Simulation summary

PBEsol run on (101) surface of α-cristobalite SiO₂ with 4.9 Q³ silanols/nm², band of the Si-O stretch of OH bonded to Si (mixed with the bend of OH bonded to Si; the lower in wavenumber of 2 such; one mode per cell) at the reacting site after the step O-HfCl3* + H2O → O-HfCl2(OH)* + HCl (earlier: HfCl4 binds at O-H and loses Cl as HCl), slab model with a cell area of 1.6 nm² (remark: the product may have lower forms) finished: mean length of the stretching bonds = 1.620 Å
rev-vdW-DF2 run on β-Si3N4(0001) with 6.0 NH2 and 6.0 NH per nm², band of the antisymmetric N-H stretch of hydrogen-bonded NH2 bonded to Si (one mode per cell) at the reacting site after the step Ru(chd)(CO)3 → Ru(chd)(CO)2* + CO (chd = 1,3-cyclohexadiene), 1.5 nm² cell (remark: the product may have lower forms) finished: mean length of the stretching bonds = 1.017 Å